According to HSE06 hybrid DFT, a Ni substitutional in cubic diamond (carbon) (charge -2, spin 1, about C3v symmetry, nucleus: C with 3 C at 1.48 Å and 1 Ni at 1.77 Å, 1.77 Å from the atom with the most spin) has an isotropic HFCC for ¹³C of -6.18 MHz, an axial component b of the carbon-13 hyperfine tensor (A∥ = a + 2b) of 0.96 MHz, a Voronoi spin population of the atom of 0.013 electrons, a l = 0 projected spin population in the atom's PAW sphere of -0.002 electrons and a site-projected net spin of p character (PAW sphere) of -0.003 electrons. At the DD-PBE0 on HSE06 geometries level, Pd on Si's site in 4H-SiC (space group P63mc) (4H polytype, charge +1, spin 1/2, on the hexagonal site of Si, about C3v symmetry, nucleus: C with 4 Si at 1.88 to 1.89 Å, 6.36 Å from the atom with the most spin, mean of 3 alike) shows an isotropic HFCC for ¹³C of 7.92 MHz, an axial component b of the carbon-13 hyperfine tensor (A∥ = a + 2b) of 1.34 MHz and a Voronoi spin population of the atom of 0.013 electrons.